Calculated properties

- pristine Ir(111), ordered monolayer of the amine C10H6F17N (R-NH2 → RNH2*, R = 1H,1H,2H,2H-perfluorodecyl), 3.14 molecules per nm², 2 per cell: rev-vdW-DF2 (remark: this kind of calculation missed its lab check) monolayer thickness (from the uncoated surface's top atom to the molecules', not counting H) 13.3 Å
- the gas-phase ligand exchange TaF5 + Ga(CH3)3 → Ta(CH3)F4 + Ga(CH3)2F: collision-limit rate theory on ωB97M-V//ωB97X-D3(BJ) (remark: not checked against measurements; no saddle was found, and the real rate may be far lower) log10 of an upper bound on the reaction probability per collision (100 °C, high-pressure limit) -3.7, log10 of an upper bound on the reaction probability per collision (200 °C, high-pressure limit) -2.7, log10 of an upper bound on the reaction probability per collision (300 °C, high-pressure limit) -2.0, log10 of an upper bound on the reaction probability per collision (400 °C, high-pressure limit) -1.6
- wurtzite gallium nitride, Si on the Ga site next to an interstitial H atom (Si_{Ga}–Hᵢ), net spin 1 μB at charge +1 and 0 μB at charge 0: HSE06 (remark: one charge is never the lowest (negative U); the pair isn't bound at some charges) transition level above valence band (+1/0) 1.31 eV, transition level below conduction band (+1/0) 1.90 eV
- one Ir atom replacing one Si atom 2.7 Å under the Si-terminated (011) face of IrSi, axes b < a < c: RPBE on rescaled rev-vdW-DF2 geometries (remark: the same calculation in rev-vdW-DF2 missed its lab check on pure metals; a whole plane shifted sideways, so it may depend on the slab's size) substitution energy (Ir taken from solid Ir, Si returned to solid Si) 3.43 eV
- uncovered MgO(100), band of the antisymmetric C-H stretch of CH3 bonded to Mg and Si (mixed with the antisymmetric C-H stretch of CH3 bonded to Si; 2 modes per cell) at the reacting site after the step SiMe3(NMe2) → SiMe3* + NMe2*, 1.4 nm² cell: rev-vdW-DF2 (remark: such values missed their lab check in r2SCAN+rVV10; the product may have lower forms) harmonic wavenumber (intensity-weighted mean) 2980 cm-1
- sapphire (aluminum oxide), Ir on the Al site (IrAl), charge -1, spin 1/2, about C1 symmetry, nucleus: Ir with 6 O at 2.04 to 2.27 Å, part of the defect and with the most spin: r2SCAN on HSE06 geometries net spin on the atom (in its Voronoi cell) 0.714 electrons
- hydroxylated α-cristobalite SiO₂(101) (single silanols, 4.9 OH/nm²), band of the rock of CH3 bonded to C (mixed with the twist of CH2 bonded to C and Mo; the higher in wavenumber of 2 such; one mode per cell) at the reacting site after the step O-MoCl4* + AlEt3 → O-MoEtCl3* + AlEt2Cl (earlier: MoCl5 binds at O-H and loses Cl as HCl), 1.6 nm² cell: rev-vdW-DF2 (remark: such values missed their lab check in r2SCAN+rVV10; the product may have lower forms) harmonic wavenumber 1187 cm-1
- 4H-SiC (P63mc), B on Si's site next to C on Si's site, 4H polytype, charge +1, on the Si site with 4 C at 1.88 to 1.89 Å: r2SCAN Bader charge of C (one atom 1.5 Å from the defect's centre) -1.21 e, Bader charge of C (one atom 1.7 Å from the defect's centre) 0.05 e, Bader charge of C (mean over 2 atoms 2.1 Å from the defect's centre) -2.59 e, Bader charge of C (mean over 2 atoms 2.4 Å from the defect's centre) -1.94 e, Bader charge of Si (mean over 2 atoms 2.5 Å from the defect's centre) 2.69 e, Bader charge of Si (mean over 2 atoms 2.8 Å from the defect's centre) 2.70 e
- bixbyite dysprosia, Sr on the Dy site (SrDy), on the 8a site with 6 O neighbours at a mean 2.28 Å: r2SCAN unpaired electrons outside 4f shells (charge +1) 0.0, unpaired electrons outside 4f shells (charge 0) 1, unpaired electrons outside 4f shells (charge -1) 0.0
- amorphous Al3O3N, one Kr atom, at one cell's bottleneck, in a ring of 5 Al, 2 N and 3 O atoms, centred 1.84 Å from the nearest atom of the undisturbed glass, closest contact Kr to N 2.47 Å: PBE0-D3(BJ) on r2SCAN+rVV10 geometries (remark: not checked against measurements; a learned potential made the glass; bonds of the glass change; a lower path may be missing) barrier to permeation (highest point of the easiest path through the glass, relative to the free gas) 6.53 eV, barrier to diffusion (highest point of the easiest path through the glass, relative to the lowest site) 3.44 eV
- Rh in place of one Ni atom 1.4 Å below the Al-terminated NiAl(100) surface: rev-vdW-DF2 (remark: this method missed its lab check on pure metals) segregation energy (from the like site 4.3 Å deep, negative if this site is favored) -0.07 eV
- zinc-blende GaP (F-43m), Co on Ga's site, net spin 2 μB at charge 0 and 3 μB at charge -1: HISS (remark: depends on the cell's size) mass-weighted displacement ΔQ between the charge states (0/-1) 0.85 amu^½ Å, largest displacement of an atom between the charge states (0/-1) 0.04 Å